Simulation summary

formula; space group; case; functional; remark; result; measured
monoclinic La₂Cu₂Se₃S; No. 4; -; HSE; -; "calculated least direct gap 1.72 eV; calculated band gap with spin-orbit coupling 1.66 eV"; -
Zr5CN4; R-3m; -; DFT-LDA; -; volume 11.8 Å³ per atom; -
orthorhombic Ba₄Cu₇Sc₂AlO₆; No. 44; -; r²SCAN; -; "density 5.97 g/cm³; cohesive energy 5.02 eV/atom; states at Fermi level 0.207 per eV per atom"; -
monoclinic Sr₁₁Sb₄Te₅; No. 9; neutral V_Te defect, Te-rich; r2SCAN+rVV10; -; defect formation energy 4.46 eV; -
orthorhombic AlV₂O₄; No. 51; -; r²SCAN; -; bulk modulus 188 GPa; -
perovskite ScVO₃; -; -; HSE; -; net moment 0.00 μB per atom; -
Pd2CuAl; Fm-3m; -; r²SCAN; -; calculated band gap 0.00 eV; -
bixbyite-type Zr₂ON₂; No. 73; -; the study of doping limits (r2SCAN, against HSE06's band edges); -; "p-type doping limit above the valence-band top 2.05 eV; n-type doping limit below the conduction-band bottom 0.64 eV; lower doping limit 0.64 eV"; -
TiP2O6F2; P-3m1; (0001) surface; r2SCAN+D4; -; surface energy 0.13 J/m²; -
orthorhombic BiMg₂VO₆; No. 63; -; r²SCAN; -; "depth of the self-trapped hole's level 1.94 eV; hole self-trapping energy 0.39 eV"; -
triclinic LuY₂CuO₆; No. 2; neutral V_O defect; r²SCAN; -; change of the net moment by a vacancy 2 μB; -
NbGaSi; Fdd2; -; r²SCAN; -; "density 6.80 g/cm³; energy above competing phases 96 meV/atom; cohesive energy 5.03 eV/atom; states at Fermi level 0.30 per eV per atom"; -
(NH4)3NaSn4F12; P1; -; r²SCAN; -; energy of formation -1.61 eV per atom; -
cubic antiperovskite Sr₃SiO; -; -; r2SCAN+rVV10; -; energy of formation -1.52 eV per atom; -
NaMg6Hf11Cd3ZnB30; P31m; -; r²SCAN; -; net moment 0.00 μB per atom; -
rhombohedral La₃Ni₄; No. 148; (145̄0) surface plane, no spin; r²SCAN; -; work function 2.52 eV; -
monoclinic Sr₂Th₂FeIr₅; No. 12; -; r²SCAN; -; volume 21.9 Å³ per atom; -
monoclinic HfNb₃N₆; No. 11; -; r²SCAN; -; volume 10.2 Å³ per atom; -
orthorhombic LaTa₅O₁₄; No. 51; -; r²SCAN; -; "density 8.67 g/cm³; energy above competing phases 9 meV/atom; cohesive energy 7.41 eV/atom"; -
trigonal LiSbTe₂; No. 164; -; r2SCAN+rVV10; -; volume 28.2 Å³ per atom; -
hexagonal Cs₂PtGe₃; No. 189; (112̄0) surface plane; r2SCAN+rVV10; perhaps lowered by a distortion; surface energy 0.41 J/m²; -
monoclinic MgAlSiN₃; No. 9; -; HSE; -; calculated least direct gap 5.80 eV; -
rhombohedral NaBiO₃; No. 161; -; r²SCAN; -; net moment 0.00 μB per atom; -
realgar (As₄S₄); No. 14; -; HSE; -; calculated band gap 2.10 eV; band gap = 2.4 eV (α-realgar)